DFT-LDA gives ordered Cd0.75Hg0.25Te (P-43m) (remark: doubtful: it includes the strain energy of another functional's geometry) an energy relative to the composition-weighted average of CdTe and HgTe in their F-43m forms of 2.980 meV/atom. DFT-LDA gives ordered Cd0.25Hg0.75Te (P-43m) (remark: doubtful: it includes the strain energy of another functional's geometry) an energy relative to the composition-weighted average of CdTe and HgTe in their F-43m forms of 2.865 meV/atom.